Calculated properties

[r2SCAN+rVV10 shifted to the HSE06 gap] AuAgF5 [C2/c]: refractive index at long wavelengths = 2.10, electronic permittivity = 4.43, refractive index at 589 nm = 2.42, birefringence at long wavelengths = 0.792, birefringence at 589 nm = 1.333, onset of direct absorption at 1 per μm = 2.62 eV
[r2SCAN+rVV10] LaNaSeS [R3m]: electrons per atom (filled shells, La 5d) = 1.8, electrons per atom (filled shells, La 4f) = 0.2, band centre from the valence band top (filled shells, La 4f) = -0.71 eV, electrons per atom (filled shells, Se 4p) = 4.9, band centre from the valence band top (filled shells, Se 4p) = -0.96 eV, electrons per atom (filled shells, S 3p) = 4.9
[r2SCAN+U] WMg2CuO6 [P1]: field gradient Vzz (Cu) = -15.0 ×10²¹ V/m², field gradient's asymmetry (Cu) = 0.30, quadrupole coupling size (Cu) = 79.8 MHz, highest NQR line (Cu) = 40.5 MHz, field gradient Vzz (W) = 20.0 ×10²¹ V/m², field gradient's asymmetry (W) = 0.29
[r2SCAN+U] FeZnBi2O6 [R3]: formation energy = -1.39 eV per atom
[r2SCAN] Fe4VMg [F-43m]: states at the Fermi level = 0.32 per eV per atom
[r2SCAN+rVV10] C13H13FO4S [P-1]: electrons per atom (filled shells, C 2p) = 2.7, band centre from the valence band top (filled shells, C 2p) = -5.23 eV, electrons per atom (filled shells, H 1s) = 0.7, band centre from the valence band top (filled shells, H 1s) = -5.64 eV, electrons per atom (filled shells, O 2p) = 4.5, band centre from the valence band top (filled shells, O 2p) = -4.26 eV
[r2SCAN] Ni2Ta9S6 [P-62m] (remark: metallic, and in good metals electrons carry most of the heat): bulk over shear modulus = 2.12, longitudinal sound speed = 4.64 km/s, transverse sound speed = 2.49 km/s, mean sound speed = 2.78 km/s, Debye temperature = 318 K, minimum lattice thermal conductivity = 0.79 W/(m K)
[r2SCAN] In3Mn2Hf3 [P-62m]: log moment slope with log volume = 1.20, hydrostatic bulk modulus = 92.9 GPa
[r2SCAN+rVV10] RuHCl5 [C2/c]: distance to the next valence band of its spin = 0.00 eV
[r2SCAN] AlInTi6 [P-6m2]: states at the Fermi level = 0.42 per eV per atom
[r2SCAN shifted to the HSE06 gap] KClO3 [Pnma]: refractive index at long wavelengths = 1.57, electronic permittivity = 2.47, refractive index at 589 nm = 1.59, birefringence at long wavelengths = 0.104, birefringence at 589 nm = 0.109, Abbe number = 58; vs lab value: KClO3 (P21/m): size of the birefringence = 0.115 (at 589 nm); KClO3 (monoclinic, P21/m): refractive index = 1.409 (at 589 nm, lower of two listed indices)
[r2SCAN] InPtMgCa [Amm2]: field gradient Vzz (Mg) = 1.13 ×10²¹ V/m², field gradient's asymmetry (Mg) = 0.83, quadrupole coupling size (Mg) = 5.45 MHz, highest NQR line (Mg) = 1.48 MHz, field gradient Vzz (In) = -2.76 ×10²¹ V/m², field gradient's asymmetry (In) = 0.75
[r2SCAN] SnGa2Sc [P4/mmm]: electrons per atom (filled shells, Sc 3d) = 2.0, band centre from the Fermi level (filled shells, Sc 3d) = -2.29 eV, electrons per atom (filled shells, Ga 4s) = 1.3, band centre from the Fermi level (filled shells, Ga 4s) = -5.97 eV, electrons per atom (filled shells, Ga 4p) = 2.1, band centre from the Fermi level (filled shells, Ga 4p) = -3.84 eV
[HSE06] IrMgY2O6 [R3]: calculated band gap = 1.54 eV
[r2SCAN] YTaO8Te2 [Cmce]: bulk modulus = 80 GPa
[r2SCAN] Ba13Nb14O42 [P-1]: mean Bader basin volume (Ba) = 21.1 Å³, mean Bader basin volume (Nb) = 9.9 Å³, mean Bader basin volume (O) = 12.8 Å³
[r2SCAN+rVV10] Pd2AgTe6 [C2/m]: interband ε2 (0.5 eV) = 91, interband ε2 (0.75 eV) = 51, interband ε2 (1 eV) = 32, interband ε2 (1.25 eV) = 23, interband ε2 (1.5 eV) = 21, interband ε2 (2 eV) = 16
[r2SCAN+rVV10] C20H20N4O18Tb2 [P-1]: bulk modulus = 28 GPa
[r2SCAN] Zn2IrLa [R3m]: states at the Fermi level = 0.62 per eV per atom
[r2SCAN] Zn2Zr3Mg [P4/mmm] (remark: metallic, and in good metals electrons carry most of the heat): bulk over shear modulus = 2.22, longitudinal sound speed = 5.01 km/s, transverse sound speed = 2.66 km/s, mean sound speed = 2.97 km/s, Debye temperature = 329 K, minimum lattice thermal conductivity = 0.79 W/(m K)
[r2SCAN] Al4InIr5 [P4/mmm]: formation energy = -0.87 eV per atom
[r2SCAN] Ni6Pt2Sb [P-1]: nearest neighbours (Ni–Ni) = 2.55 Å, nearest neighbours (Ni–Pt) = 2.55 Å, nearest neighbours (Ni–Sb) = 2.56 Å
[r2SCAN] ScGd3O6 [R-3]: bulk over shear modulus = 2.43, longitudinal sound speed = 5.78 km/s, transverse sound speed = 2.98 km/s, mean sound speed = 3.34 km/s, Debye temperature = 406 K, minimum lattice thermal conductivity = 1.1 W/(m K)
[r2SCAN] Rh9MoSc2 [P4/mmm]: field gradient Vzz (Sc) = 0.44 ×10²¹ V/m², field gradient's asymmetry (Sc) = 0.00, quadrupole coupling size (Sc) = 2.33 MHz, highest NQR line (Sc) = 0.499 MHz, field gradient Vzz (Mo) = -0.48 ×10²¹ V/m², field gradient's asymmetry (Mo) = 0.00
[r2SCAN+U+rVV10] CsAgFe2Br8 [P-3]: mean spins with what they induce (Fe) = 5 μB
[r2SCAN] Zn3Cu4MgLa2 [P-4m2]: electrons per atom (filled shells, Zn 3d) = 10, band centre from the Fermi level (filled shells, Zn 3d) = -7.35 eV
[r2SCAN] Y4RuIr3 [I4/mmm]: mean Bader basin volume (Y) = 13.7 Å³, mean Bader basin volume (Ru) = 23.7 Å³, mean Bader basin volume (Ir) = 26.6 Å³
[r2SCAN] Co4CeB [P6/mmm]: reflectance (450 nm) = 57 %, reflectance (550 nm) = 58 %, reflectance (633 nm) = 60 %, reflectance (650 nm) = 61 %
[r2SCAN] AgSr2Ge2 [C2/m]: mean Bader charge (Sr) = 1.37 e, mean Bader charge (Ag) = -0.59 e, mean Bader charge (Ge) = -1.07 e
[r2SCAN+rVV10] Cs2MgCdBr6 [R-3m]: hole mass (in the ab plane) = 2.1 m_e, hole mass (along c) = 5.2 m_e
[r2SCAN + SOC] NaBiWO8Se [I-4]: valence spin splitting = 6 meV, valence spin splitting coefficient α = 0.11 eV Å, conduction spin splitting = 500 meV
[r2SCAN] Ba(N3)Br [P21/m]: electron mass (at 5° from a) = 0.63 m_e, electron mass (along b) = 1.0 m_e, electron mass (at 5° from the normal to the ab plane) = 2.0 m_e